Computed values

Formula, Symmetry, Case, Theory, Energy at which optical absorption first reaches 10 per micrometre [eV], Reflectance at 589 nm [%], Refractive index at a wavelength of 589 nm, Absorption index k at 589 nm, Refractive index at a wavelength of 193 nm, Absorption index k at 193 nm
ordered PbCd₃S₃.₅Se₀.₅, "P3m1, trigonal", -, PBEsol, 2.018, 26.51, 3.006, 0.559, 2.041, 1.680
CdHfF₆, "P4/mmm, tetragonal", P4/mmm order with 33% unlike pairs, r²SCAN, 6.426, 3.038, 1.422, 0.000, 1.637, 0.147